When interstitial C at the Σ5 (310)[001] symmetric tilt grain boundary in θ-CuAl2 (solute concentration at the boundary of 1 atom/0.91 nm²) is calculated with RPBE (remark: not checked against measurements), the minimum segregation energy over all sites, referenced to an interstitial site in bulk CuAl2 (negative = attractive) is -0.24 eV.